Rh3NiZn4 (P4/mmm, #123), Ga dopant on a Zn site (GaZn) (14-fold site), x_Ga = 25% by DFT (LDA) => electronic DOS in a window of about ±0.4 eV centered on the Fermi energy 0.478 states/eV per atom
Ba2AuCu3As4 (C222, #21), Sn dopant on an As site (SnAs) (site 1 of 3), substituted fraction x = 1/12 by r2SCAN+SOC => electronic DOS in a window of about ±0.4 eV centered on the Fermi energy 0.350 states/eV per atom
ordered Hf0.6Zr0.4N (Cm, #8) by optB86b-vdW => electronic DOS in a window of about ±0.4 eV centered on the Fermi energy 0.344 states/eV per atom
Mo6IrCu (Pm-3, #200) by hybrid DFT (HSE06) => electronic DOS in a window of about ±0.4 eV centered on the Fermi energy 0.844 states/eV per atom
Ni5Cu7 (P3m1, #156) by r2SCAN+rVV10 => electronic DOS in a window of about ±0.4 eV centered on the Fermi energy 0.711 states/eV per atom, spin polarisation near the Fermi level -51.58 %, largest local magnetic moment (spin contribution) 0.737 μB
VPdS2 (P-6m2), neutral S-on-Pd antisite, 36-atom cell by r2SCAN+rVV10 => electronic DOS in a window of about ±0.4 eV centered on the Fermi energy 0.554 states/eV per atom
Zr4FeCo3 (I4/mmm) by DFT (r2SCAN) => electronic DOS in a window of about ±0.4 eV centered on the Fermi energy 0.553 states/eV per atom, spin polarisation near the Fermi level 44.13 %, largest local magnetic moment (spin contribution) 1.514 μB
BaAg2Al (P63/mmc, #194), In dopant on an Ag site (InAg), substituted fraction x = 1/16 by HISS => electronic DOS in a window of about ±0.4 eV centered on the Fermi energy 0.449 states/eV per atom